Formula	Space group	System	Method	Remark	Result
intermetallic Au3Al2	R-3m	-	GGA-PBEsol	-	density of electronic states g(E) within roughly 0.2 eV on either side of the Fermi level 0.324 states/eV per atom
mercury phosphide HgP2	P43212	(001) surface plane, film thickness 4.9 Å	LDA	doubtful: it includes the strain energy of another functional's geometry	surface formation energy 0.57 J/m2
intermetallic LaIrZn	-	film, in (11-20) orientation,, ≈11 Å thick, Ir → Ru substitution at the outermost Ir sites	HSE03	-	E_vac − EF 3.23 eV
Rb2K2OBr2	I4/mmm	(001) surface plane, film thickness 8.6 Å	LDA	-	ionisation energy 2.47 eV
Y8GeAs3Te4	R-3m	S substituting for Te (site 1 of 2), 1 in 8	r²SCAN	-	ΔE_sub -0.79 eV
CdZn3Se2Te2	R3m	(11-20) surface plane, film thickness 4.2 Å	PET-OMat-S (machine-learned potential)	-	surface formation energy 0.18 J/m2
intermetallic SrPd2In	R-3m	(10-10) surface plane, film thickness 8.0 Å	HSE12s+SOC	-	E_vac − EF 3.20 eV
intermetallic LaYCo4	Pmmm	Ni_Co center (site 2 of 2), substituted fraction x = 1/16	GGA-PBEsol	-	density of electronic states g(E) within roughly 0.4 eV on either side of the Fermi level 1.012 states/eV per atom; spin polarization around the Fermi energy -46.70 %; total spin magnetic moment of the cell 9.558 μ_B; max. atomic spin moment ms 0.826 μ_B